Computed values

At the r2SCAN+rVV10 level, hexagonal sodium tantalum telluride (NaTaTe2) in P63/mmc, hexagonal shows a density of 7.67 g/cm^3, an E_compound − E_competing phases of 66 meV atom⁻¹ and a cohesive energy (E_coh) of 4.23 eV/atom.
As measured, OsSi (P213) has a density of 13.71 g/cm³ (FeSi type). According to r²SCAN, FeSi-type OsSi in P213, cubic has a density of 13.46 g/cm^3, an E_compound − E_competing phases of -2 meV atom⁻¹ and a cohesive energy (E_coh) of 6.77 eV/atom.
At the r²SCAN level, orthorhombic yttrium nickel silicide (YNi4Si) in Cmmm, orthorhombic shows a density of 7.32 g/cm^3, an E_compound − E_competing phases of -55 meV atom⁻¹, a cohesive energy (E_coh) of 5.15 eV/atom and a density of states at the Fermi energy of 0.59 per eV per atom.
At the r²SCAN level, monoclinic cobalt iridium boride (Co3IrB4) in Pm, monoclinic shows a density of 10.37 g/cm^3, an E_compound − E_competing phases of 59 meV atom⁻¹, a cohesive energy (E_coh) of 5.95 eV/atom and a density of states at the Fermi energy of 0.19 per eV per atom.
Measurements on MgAl2O4 (Fd-3m) find a cohesive energy of 6.101 eV per atom. Measurements on MgAl2O4 (spinel, Fd-3m) find a density of 3.55 g/cm³ (specific gravity of mineral). According to r²SCAN, CaTi2O4-type MgAl2O4 has a density of 3.96 g/cm^3, an E_compound − E_competing phases of 97 meV atom⁻¹ and a cohesive energy (E_coh) of 6.05 eV/atom.
According to r2SCAN+rVV10, trigonal ScHfBi2 intermetallic in P-3m1, trigonal has a density of 9.98 g/cm^3, an E_compound − E_competing phases of 27 meV atom⁻¹, a cohesive energy (E_coh) of 4.55 eV/atom and a density of states at the Fermi energy of 0.46 per eV per atom.
At the HSE level, NaLa23V7O44(PO4) in P1 shows a density of 5.72 g/cm^3 and an E_compound − E_competing phases of 62 meV atom⁻¹.
When Cu2ZnSiSe4 (Pmn21) is measured, the density is 5.25 g/cm³. According to r²SCAN, tetragonal Cu2ZnSiSe4 in P-42m, tetragonal has a density of 5.28 g/cm^3, an E_compound − E_competing phases of 22 meV atom⁻¹ and a cohesive energy (E_coh) of 3.48 eV/atom.
According to r²SCAN, Mg3Sc10N12 in R3 has a density of 3.89 g/cm^3, an E_compound − E_competing phases of 92 meV atom⁻¹ and a cohesive energy (E_coh) of 5.95 eV/atom.
According to r²SCAN, YSc15SnSi15O56 in C2 has a density of 4.43 g/cm^3, an E_compound − E_competing phases of 84 meV atom⁻¹ and a cohesive energy (E_coh) of 6.69 eV/atom.
At the r²SCAN level, tetragonal HfZrCu2GeSi in I4mm, tetragonal shows a density of 8.75 g/cm^3, an E_compound − E_competing phases of 6 meV atom⁻¹, a cohesive energy (E_coh) of 5.37 eV/atom and a density of states at the Fermi energy of 0.27 per eV per atom.
According to r²SCAN, rhombohedral scandium titanium tungsten carbide (Sc6Ti20WC26) in R-3m, rhombohedral has a density of 4.99 g/cm^3, an E_compound − E_competing phases of 57 meV atom⁻¹, a cohesive energy (E_coh) of 6.94 eV/atom and a density of states at the Fermi energy of 0.20 per eV per atom.